Simulation summary

TiWO2F6 (space group Amm2) / r²SCAN+rVV10 / low-frequency dielectric constant: 27.0
Ca2Ti3O8 (space group Cmm2) / r2SCAN / low-frequency dielectric constant: 18.7
K₂Lu₂SnO₆ (space group Cmcm, no. 63) / r2SCAN / low-frequency dielectric constant: 10.3
TlSbO₃ (space group P-31c, no. 163) / r²SCAN+rVV10 / low-frequency dielectric constant: 10.6
MoO₂Br₂ (space group Cc, no. 9) / r²SCAN+rVV10 / low-frequency dielectric constant: 7.4
Ti2O3(CNO)2 (space group C2/m) / r²SCAN+rVV10 / low-frequency dielectric constant: 23.5
HgCN₂ (space group P2₁/c, no. 14) / r²SCAN+D4 / low-frequency dielectric constant: 11.0
K₂SiO₃ (space group Cmcm, no. 63) / r2SCAN / low-frequency dielectric constant: 5.8